First-principles data

At the r2SCAN on r2SCAN+rVV10 geometries level, an unsupported (111) thin film of fluorite-structured CeO2 (Fm-3m) with 6 cation layers (1×2 cell, bare, 1 Zr_Ce per 102 Å² cell, dopants in the middle layers) (remark: not checked against measurements) shows a solution energy (taking up monoclinic ZrO2 and giving off fluorite CeO2) of 0.596 eV per Zr and an absolute difference in vacuum-level step between the doped and undoped films of 0.00 eV.